DFT (PBE) predicts that the (10-10) surface of dhcp K (P63/mmc) (8.2 Å film) has a work function of 2.41 eV. In the lab, K (Im-3m) shows a work function of 2.2 eV (photoelectric).

TPSS gives Ta replacing W (Ta_W) in WNbSe4 (P-3m1) (1 of 6 replaced) an electronic density of states near the Fermi level (within about 0.4 eV) of 0.502 states/eV per atom.